Task: estimate the r2SCAN result for Ac3Au2Si2 (Immm, no. 71).
Answer: energy above the convex hull of competing phases 42 meV/atom and N(EF) 0.54 per eV per atom

Q: What does r2SCAN give for BaCa(NO3)4 (I-4)?
A: The energy above the convex hull of competing phases is 16 meV/atom.